Calculated properties

* Ge(001)-(2×1):H surface, apart from the reacting sites, reaction Ga(C2H5)3(g) → Ga(C2H5)2* + C2H5* (dissociative adsorption) at the two atoms of one dimer (bare Ge and bare Ge), periodic surface cell, 2.56 nm²: r²SCAN+rVV10 Ga-Ge distance at the transition state (a bond that the reaction forms) 2.93 Å, C-Ge distance at the transition state (a bond that the reaction forms) 3.22 Å, Ga-C distance at the transition state (a bond that the reaction breaks) 2.06 Å, lower bound on the transition state's imaginary frequency 92 cm-1